Calculated properties

Ga2AlAs3 in No. 20, Zn_Ga center (site 1 of 2), 1 out of 8; DFT-LDA (remark: doubtful: it includes the strain energy of another functional's geometry); substitution energy E_sub: 0.79 eV
Pd5Se2 (001) surface in No. 15, 13.6 Å thick film; r2SCAN meta-GGA; E_surf: 0.87 J/m²